Calculated properties

## GaZnFe4 (space group C2/m)
DFT (r2SCAN) results
formation energy from the elements: -0.06 eV atom⁻¹

## Zr2ScBaN4 (space group R-3m)
DFT (r2SCAN) results
modulus of rigidity: 126 GPa
Young's modulus: 306 GPa

## Hg2AuPt (space group I4/mmm)
DFT (r2SCAN) results
bulk elastic modulus: 132 GPa

## Ba3Te2O9 (space group R-3c), K on Ba's site
the study of a defect (r2SCAN, against HSE06's band edges, with one trapped carrier's self-interaction removed) results
dopant formation energy ΔEf at EF = E_VBM + Eg/2: 0.77 eV

## Cu2SiTe3 (space group Cc)
DFT (r2SCAN) results
formation energy from the elements: -0.11 eV atom⁻¹

## chalcopyrite GaAgSe2 (space group I-42d)
hybrid DFT (HSE06) results
theoretical bandgap energy: 1.40 eV
lab value: band gap = 1.8 eV

## Ge12Sb(001) slab (space group C2/m)
DFT (r2SCAN) results
r2SCAN molecular adsorption energy of H2O: -0.68 eV

## AuIn3As2Te2 (space group P-4m2)
DFT (r2SCAN) results
modulus of rigidity: 21 GPa
Young's modulus: 55 GPa

## Ga2Mn2Se5 (space group P-3m1)
r2SCAN+rVV10 results
magnetic moment per atom: 0.00 μB/atom

## InMg11Se8S4(01-1) slab (space group P1)
DFT (r2SCAN) results
remark: may be polar
surface energy: 0.63 J m⁻²

## FeTa2O6 (space group P42/mnm), (110) surface
r2SCAN+rVV10 results
surface energy: 1.23 J m⁻²

## Mo31AlO48 (space group R3)
r2SCAN+U results
mass density: 6.57 g/cm³
energy relative to competing phases: 7 meV per atom